Computed values

Formula, Symmetry, Case, Theory, Remark, Result
amorphous In-Ga-Zn oxide (In:Ga:Zn = 1:1:4), -, "Zn atom (neighbours O at 2.05, 2.09, 2.09 and 2.21 Å; H at 1.89 Å; nearest metal Ga at 2.90 Å; 1.7 Å from the defect) at an O vacancy holding one H (charge 0; as H on metal; the missing O was bonded to 1 Ga and 2 Zn; nearest metals Zn at 1.7 Å, Ga at 1.8 Å, Zn at 2.1 Å, Zn at 3.1 Å and Zn at 3.2 Å)", r²SCAN, a learned potential made the glass; it may ionize in a larger cell; this form is never the stable one in HSE06, s-orbital spin population in the atom's PAW sphere 0.005 electrons; α minus β p-electron population in the atom's PAW sphere 0.011 electrons; n_d↑ − n_d↓ in the atom's PAW sphere 0.018 electrons
elementary step CH2* → CH* + H* at the Si/Ti-terminated (0001) surface of Ti5Si3, -, -, harmonic transition-state theory on r2SCAN+rVV10//rev-vdW-DF2, "the same calculation in rev-vdW-DF2 missed its lab check on barriers; run without spin, with rev-vdW-DF2's change with spin added; the program warned about an electronic state", "log10 of the forward rate constant in s⁻¹ at 200 °C 7.8; log10 of the forward rate constant in s⁻¹ at 300 °C 8.6; log10 of the forward rate constant in s⁻¹ at 400 °C 9.2; 300 °C reverse rate constant per site at unit coverages, log10(k/s⁻¹) -1.4"
bare amorphous Al2O3, -, "etch step CHF3(g) → CF2 (near the surface, with no covalent bond to it) + F (on 1 Al) + H (on 1 O) (CHF3 breaking its C-F bond), 1.11 nm² cell", transition-state theory on rev-vdW-DF2//r2SCAN+rVV10, not checked against measurements; one patch of a glass that a learned potential made; other bonds change too, log10 of the forward rate per vacant site (s⁻¹) from the gas at a reactant partial pressure of 1 Torr and 25 °C 3.4; log10 of the forward rate per vacant site (s⁻¹) from the gas at a reactant partial pressure of 1 Torr and 250 °C 2.7; log10 of the forward rate per vacant site (s⁻¹) from the gas at a reactant partial pressure of 1 Torr and 600 °C 2.6; log₁₀ of the surface reaction rate constant k (s⁻¹) from the adsorbed state at 25 °C 6.5; log₁₀ of the surface reaction rate constant k (s⁻¹) from the adsorbed state at 250 °C 9.2; log₁₀ of the surface reaction rate constant k (s⁻¹) from the adsorbed state at 600 °C 10.7
the gas-phase protolysis RhF6 + HN(CH3)2 → Rh(N(CH3)2)F5 + HF, -, -, ωB97X-D3(BJ), spin-contaminated, "ΔS_r(T = 298 K, P = 1 bar) -9.3 J/(mol K); reaction zero-point energy change ΔE_ZPE -13.7 kJ mol⁻¹"
pristine (101) face of TiO2 in the anatase structure, -, "ordered monolayer of the thiol C6HF5S (R-SH → RS* + H*, R = pentafluorophenyl, H* on a surface anion)", r2SCAN+rVV10 on rev-vdW-DF2 geometries, this kind of calculation missed its lab check, "grafting density giving the lowest per-molecule energy (of 2.07, 2.58 and 3.45) 2.58 molecules/nm²"
a shorted capacitor of polar (Pca21) Hf0.5Zr0.5O2 (111) between Pt(111) electrodes, -, "6 cation planes thick, ordered alloy, fcc Pt strained to fit the film, abrupt single-domain model, polarization counted from cubic fluorite, with 1/2 O added for each outermost cation at its top interface, polarized away from the top interface", PBEsol with a finer k-mesh on r2SCAN+rVV10 geometries, the same calculation in HSE06 missed its lab check; an electrode reconstructed, electron Schottky barrier height with polarization pointing away from the interface 2.81 eV; electron barrier Φ_e at the interface with positive bound polarization charge 2.14 eV; φ_Bp at the interface where P points from the electrode into the film 1.19 eV; hole Schottky barrier height with polarization pointing toward the interface 1.86 eV
gallium oxide (Ga2O3), C2/m, "brittle cleavage parallel to the (010) crystallographic plane, β-gallia structure, lattice lengths ordered b < c < a, monoclinic angle β = 104°, cut between atomic planes spaced 1.52 Å, both surfaces exposing Ga and O", PBEsol on rescaled r2SCAN geometries, not checked against measurements, "unrelaxed work of separation (both surfaces combined) 4.65 J m-2; critical stress σ_c for rigid cleavage, estimated at the r²SCAN peak-stress opening 37.1 GPa"
a Si vacancy near the interface of HfO2/SiO2 on Si(001), -, "3.0 Å into the Si from interface 1, the upper (001) face of Si against SiO2, at a site bonded to 4 Si, Fermi level at the VBM of Si, against Si", HSE06, one site in one model; a nearby site is lower; a lower state of another sort isn't counted; not converged with the cell's size; not checked against measurements, defect formation energy in charge state +1 4.11 eV
"amorphous mixed oxide of indium, gallium and zinc in the atomic proportions 4:1:1", -, "O atom (neighbours Ga at 1.87 Å (which has 4 O), Ga at 1.98 Å (4 O), Zn at 2.05 Å (3 O), In at 2.18 Å (5 O); 2.54 Å from the defect) at an O vacancy (charge 0; the missing O was bonded to 2 In, 1 Ga and 1 Zn; nearest metals Zn at 1.7 Å, Ga at 1.7 Å, In at 2.4 Å, In at 2.4 Å and Ga at 3.3 Å)", LAK on r2SCAN geometries, such values missed their lab check; a learned potential made the glass, ¹⁷O C_Q 2.01 MHz; η (EFG) 0.59
"hydroxylated monoclinic HfO2(-111), with 2.3 terminal OH and 2.3 bridging OH per nm², then modified (added HCl: 0.8 per nm²)", -, "recoil ejection of Cl from the surface, kick along the outward normal to the Cl atom, which has 1 Cl-Hf bond to the surface and is outermost, 1.31 nm² cell at 0 K", RPBE on r2SCAN geometries, not checked against measurements, "unrelaxed binding energy of Cl (cost of removal as a neutral atom, all atoms fixed) 5.08 eV"
elementary step CHCCHCC* → CHCCCC* + H* at the Al/Ru-terminated (110) surface of RuAl, -, -, r2SCAN+rVV10//rev-vdW-DF2, not checked against measurements; the slab's lower magnetic state isn't used, "reaction energy E_rxn, non-interacting separate adsorbates 0.62 eV"
amorphous In-Ga-Zn oxide (In:Ga:Zn = 2:1:1), -, "Ga atom (neighbours O at 1.79, 1.86, 1.87 and 1.92 Å; nearest metal In at 3.02 Å; 3.35 Å from the defect) at interstitial H (charge +1; as a hydroxyl; nearest metals Ga at 2.4 Å, Ga at 2.6 Å, Ga at 2.8 Å, In at 3.1 Å and Zn at 3.1 Å)", r2SCAN ΔSCF, "not checked against measurements; a learned potential made the glass; without the cell's charged background, about 0.2 eV higher per unit of positive charge", XPS chemical shift ΔE_b of the Ga 2p level relative to its mean in the defect-free film 0.09 eV
the reactant complex of the gas-phase protolysis InF3 + CH3SH → In(CH3S)F2 + HF, -, singlet, PW6B95-D3(BJ)//ωB97X-D3(BJ), not checked against measurements, enthalpy relative to the separated reactants at 298 K -102.4 kJ mol⁻¹
dititanium nitride (Ti2N), P4_2/mnm, "anti-rutile-type structure, in tension along [001], other stresses relaxed", r²SCAN, -, "min. phonon freq. (22.5% tensile strain, small-supercell q-points, excl. Γ acoustic modes, imaginary if < 0) 2.82 THz"
RuTi, Pm-3m, "Sn diffusion by exchange with a vacancy, substitutional on the Ti site, paired with V_Ti", r²SCAN, this method missed its lab check; an upper bound, E_a for diffusion at constant c_v 2.57 eV
"aqueous cleavage of the Ga-O bond of Ga(OH)2(H2O)-OZn(OH)(H2O)2 (a cluster model of an oxide of In, Ga, Zn or Sn, such as IGZO or ITO) by HF with H3O⁺", -, "pathway with the new ligand coordinating to the metal first, 3 additional explicit waters, preformed etchant complex at 1 mol/L", ωB97M-V/SMD//B3LYP-D4, "this method missed its lab check; includes the metal's uptake of water; the metal may hold too few waters; forms with a further bridge, which can be much lower, were left out", E_elec of transition state TS2 (Ga–O cleavage with 2-fold H transfer) relative to the sum of the isolated reactant energies -119.9 kJ mol⁻¹